DFT results

LC-ωPBE-D3(BJ)/SMD//B3LYP-D4 run on the aqueous reaction H2O + Ge(OH)3(SiH3) → Ge(OH)4 + SiH4, undissociated molecules at 1 mol/L in pure water, no explicit solvent (remark: checked against only a few measurements) finished: change in Gibbs energy on reaction at 25 °C = -26.4 kJ/mol
r2SCAN-D4/SMD//B3LYP-D4 run on solution-phase reaction HF + Sc(OH)2(OSc(OH)2(H2O))(H2O) → ScF(OH)2(H2O) + Sc(OH)3(H2O) (H2O solvent), in pure water, 1 M undissociated molecules, continuum solvation only (remark: checked against only a few measurements; the continuum hydrates HF too weakly) finished: change in Gibbs energy on reaction at 25 °C = -28.5 kJ/mol
LC-ωPBE-D3(BJ)/SMD//B3LYP-D4 run on reaction of HF with GeH(OH)2(SiH3) in water to give H2 and GeF(OH)2(SiH3), in pure water, 1 M undissociated molecules, continuum solvation only (remark: checked against only a few measurements; the continuum hydrates HF too weakly) finished: change in Gibbs energy on reaction at 25 °C = -51.3 kJ/mol
ωB97M-V/C-PCM//B3LYP-D4 run on reaction of HF with SiH2(OH)(SiH3) in water to give SiH2F(OH) and SiH4, in pure water, 1 M undissociated molecules, continuum solvation only (remark: checked against only a few measurements) finished: change in Gibbs energy on reaction at 25 °C = -154.7 kJ/mol
ωB97M-V/C-PCM//B3LYP-D4 run on reaction of H2O2 with Si(OH)3(CH2SiH3) in water to give H2O and Si(OH)3(OCH2SiH3), in pure water, 1 M undissociated molecules, continuum solvation only (remark: checked against only a few measurements) finished: change in Gibbs energy on reaction at 25 °C = -308.7 kJ/mol
LC-ωPBE-D3(BJ)/SMD//B3LYP-D4 run on aqueous reaction CH6O6Si4 (SMILES C[Si]12O[SiH]3O[SiH](O[SiH](O3)O1)O2) + H2O → CH8O7Si4 (SMILES C[Si]1(O)O[SiH]2O[SiH](O)O[SiH](O2)O1), in pure water, 1 M undissociated molecules, continuum solvation only (remark: checked against only a few measurements) finished: change in Gibbs energy on reaction at 25 °C = -39.4 kJ/mol
LC-ωPBE-D3(BJ)/SMD//B3LYP-D4 run on aqueous reaction H2O + H12Si6 (SMILES [SiH2]1[SiH2][SiH2][SiH2][SiH2][SiH2]1) → SiH2(OH)(SiH2SiH2SiH2SiH2SiH3), in pure water, 1 M undissociated molecules, continuum solvation only (remark: checked against only a few measurements) finished: change in Gibbs energy on reaction at 25 °C = -28.7 kJ/mol
PBE0-D3(BJ)/SMD//B3LYP-D4 run on reaction of NH2OH with Si(OH)3(OSiF3) in water to give SiF3(ONH2) and Si(OH)4, in pure water, 1 M undissociated molecules, continuum solvation only (remark: checked against only a few measurements) finished: change in Gibbs energy on reaction at 25 °C = 19.8 kJ/mol
ωB97M-V/SMD//B3LYP-D4 run on reaction of H2O with SiF2(OH)2 in water to give HF and SiF(OH)3, in pure water, 1 M undissociated molecules, continuum solvation only (remark: checked against only a few measurements; the continuum hydrates HF too weakly) finished: change in Gibbs energy on reaction at 25 °C = 28.8 kJ/mol, reaction energy (electronic, no ZPE or thermal corrections) = 37.9 kJ/mol
DLPNO-CCSD(T)/CBS//B3LYP-D4 plus ωB97M-V/SMD solvation run on reaction of HF with SiF2(OH)(NHSiH3) in water to give SiH3(NH2) and SiF3(OH), in pure water, 1 M undissociated molecules, continuum solvation only (remark: checked against only a few measurements; the continuum hydrates HF too weakly) finished: change in Gibbs energy on reaction at 25 °C = -54.6 kJ/mol
ωB97M-V/SMD//B3LYP-D4 run on reaction of HOCl with GeH2(GeH3)2 in water to give HCl and GeH2(GeH3)(OGeH3), in pure water, 1 M undissociated molecules, continuum solvation only (remark: checked against only a few measurements) finished: change in Gibbs energy on reaction at 25 °C = -256.7 kJ/mol, reaction energy (electronic, no ZPE or thermal corrections) = -259.5 kJ/mol
ωB97M-V/C-PCM//B3LYP-D4 run on reaction of HF with GeCl3(OGeH3) in water to give GeFCl3 and GeH3(OH), in pure water, 1 M undissociated molecules, continuum solvation only (remark: checked against only a few measurements) finished: change in Gibbs energy on reaction at 25 °C = -0.8 kJ/mol
ωB97M-V/SMD//B3LYP-D4 run on reaction of H2O2 with GeHF(GeH3)2 in water to give H2O and GeHF(GeH3)(OGeH3), in pure water, 1 M undissociated molecules, continuum solvation only (remark: checked against only a few measurements) finished: change in Gibbs energy on reaction at 25 °C = -367.5 kJ/mol, reaction energy (electronic, no ZPE or thermal corrections) = -383.1 kJ/mol
DLPNO-CCSD(T)/CBS//B3LYP-D4 plus ωB97M-V/SMD solvation run on reaction of H2O with Si(OH)(SiH3)2(SnH3) in water to give Si(OH)2(SiH3)(SnH3) and SiH4, in pure water, 1 M undissociated molecules, continuum solvation only (remark: checked against only a few measurements) finished: change in Gibbs energy on reaction at 25 °C = -90.7 kJ/mol
PBE0-D3(BJ)/SMD//B3LYP-D4 run on the aqueous reaction H2O2 + Si(OH)2(SiH3)2 → Si(OH)2(OOH)(SiH3) + SiH4, undissociated molecules at 1 mol/L in pure water, no explicit solvent (remark: checked against only a few measurements) finished: change in Gibbs energy on reaction at 25 °C = -83.1 kJ/mol
ωB97M-V/C-PCM//B3LYP-D4 run on aqueous reaction H2O + H6N2O2Si2 (SMILES O[Si]1(O)N[SiH2]N1) → Si(OH)3(NHSiH2NH2), in pure water, 1 M undissociated molecules, continuum solvation only (remark: checked against only a few measurements) finished: change in Gibbs energy on reaction at 25 °C = -92.8 kJ/mol
ωB97M-V/SMD//B3LYP-D4 run on reaction of NH3 with Si(NH2)3(NHSiH3) in water to give SiH3(NH2) and Si(NH2)4, in pure water, 1 M undissociated molecules, continuum solvation only (remark: checked against only a few measurements) finished: change in Gibbs energy on reaction at 25 °C = 11.3 kJ/mol, reaction energy (electronic, no ZPE or thermal corrections) = 17.7 kJ/mol
PBE0-D3(BJ)/SMD//B3LYP-D4 run on the aqueous reaction H2O + Zn(OH)(OIn(OH)2(H2O))(H2O)2 → In(OH)3(H2O) + Zn(OH)2(H2O)2, undissociated molecules at 1 mol/L in pure water, no explicit solvent (remark: checked against only a few measurements) finished: change in Gibbs energy on reaction at 25 °C = 64.5 kJ/mol
PBE0-D3(BJ)/SMD//B3LYP-D4 run on reaction of HF with SiF2(OH)2 in water to give H2O and SiF3(OH), in pure water, 1 M undissociated molecules, continuum solvation only (remark: checked against only a few measurements; the continuum hydrates HF too weakly) finished: change in Gibbs energy on reaction at 25 °C = -18.9 kJ/mol
r2SCAN-D4/SMD//B3LYP-D4 run on the aqueous reaction H3PO4 + H12N4O2Si4 (SMILES O[Si]1(O)N[SiH2]N[SiH2]N[SiH2]N1) → Si(OH)2(OP(O)(OH)2)(NHSiH2NHSiH2NHSiH2NH2), undissociated molecules at 1 mol/L in pure water, no explicit solvent (remark: checked against only a few measurements) finished: change in Gibbs energy on reaction at 25 °C = -63.0 kJ/mol
LC-ωPBE-D3(BJ)/SMD//B3LYP-D4 run on reaction of HF with SiH2(SiH3)2 in water to give SiHF(SiH3)2 and H2, in pure water, 1 M undissociated molecules, continuum solvation only (remark: checked against only a few measurements; the continuum hydrates HF too weakly) finished: change in Gibbs energy on reaction at 25 °C = -67.9 kJ/mol
r2SCAN-D4/SMD//B3LYP-D4 run on solution-phase reaction CH3COOH + SiF(OH)2(OSiH3) → SiF(OH)2(OC(O)(CH3)) + SiH3(OH) (solvent: water), in pure water, 1 M undissociated molecules, continuum solvation only (remark: checked against only a few measurements) finished: change in Gibbs energy on reaction at 25 °C = 31.0 kJ/mol
DLPNO-CCSD(T)/CBS//B3LYP-D4 plus ωB97M-V/SMD solvation run on reaction of [Si(OH)3(BH3)]⁻ with HF in water to give [BH4]⁻ and SiF(OH)3, in pure water, 1 M undissociated molecules, continuum solvation only (remark: ωB97M-V favors borates' fluorination far too much, to judge by measurements; the continuum hydrates HF too weakly) finished: change in Gibbs energy on reaction at 25 °C = -143.8 kJ/mol
ωB97M-V/C-PCM//B3LYP-D4 run on the aqueous reaction H2O + SiH(SiH3)2(OSiH3) → SiH(OH)(SiH3)(OSiH3) + SiH4, undissociated molecules at 1 mol/L in pure water, no explicit solvent (remark: checked against only a few measurements) finished: change in Gibbs energy on reaction at 25 °C = -113.9 kJ/mol